DFT results

GeIn$_{2}$S$_{2}$Te$_{2}$, ultrathin sheet, same cell size and shape as GeBi$_{2}$S$_{2}$Te$_{2}$ | rSCAN (remark: doubtful) | work function: 5.5 eV
MoTiSe3Te, sheet, on the lattice of ZrTiSe3Te | GGA-PBE (remark: doubtful) | work function: 4.9 eV
Ga$_{2}$SeTe$_{2}$, ultrathin sheet, same cell size and shape as Sc$_{2}$SeTe$_{2}$ | GGA-PBEsol | work function: 4.7 eV
Mo$_{3}$TaTe$_{8}$, ultrathin sheet | r²SCAN | work function: 5.1 eV
Ta3Se5S, sheet, on the lattice of Mo3Se5S | GGA-PBE (remark: doubtful) | work function: 5.3 eV
Nb5S8, sheet, +1.6% biaxial strain in its plane | GGA-PBE | work function: 6.0 eV
S$_{2}$Ta, ultrathin sheet | GGA-PBE | work function: 5.9 eV
Se$_{8}$VWZr$_{2}$, ultrathin sheet | GGA-PBEsol (remark: not the ground state) | work function: 5.1 eV
HfS$_{2}$TaTe$_{2}$, ultrathin sheet | r²SCAN | work function: 4.7 eV
SSe$_{3}$Zr$_{2}$, ultrathin sheet, same cell size and shape as Mo$_{2}$SSe$_{3}$ | r²SCAN | work function: 5.5 eV
NbSnS2Se2, sheet, on the lattice of VSnS2Se2 | rSCAN (remark: doubtful) | work function: 5.3 eV
NbSe2, sheet, -0.75% biaxial strain in its plane | GGA-PBE | work function: 5.5 eV
TiReS4, sheet | GGA-PBE | work function: 5.8 eV
NbS$_{2}$Te$_{2}$W, ultrathin sheet | GGA-PBEsol (remark: doubtful) | work function: 4.9 eV
SSe$_{3}$Ti$_{2}$, ultrathin sheet | GGA-PBEsol | work function: 5.4 eV
MoSe$_{4}$Sn, ultrathin sheet, uniaxial strain ε$_{yy}$ = +1.6%, y in-plane and ⊥ shortest lattice vector | GGA-PBE | work function: 5.3 eV